r2SCAN+rVV10 run on Li2InSbBr6 (R-3, rhombohedral) finished: energy above the convex hull = 110 meV atom⁻¹, energy of cohesion = 2.83 eV atom⁻¹, ρ = 3.86 g/cm3, formation energy with SOC = -1.068 eV atom⁻¹
r²SCAN run on Ag2SnBi (P4/mmm, tetragonal) finished: 6s orbital population per Bi atom (occupied states) = 1.9, occupied Bi 6s band centre relative to EF = -11.07 eV, 6p orbital population per Bi atom (occupied states) = 3.4, occupied Bi 6p band centre relative to EF = -3.17 eV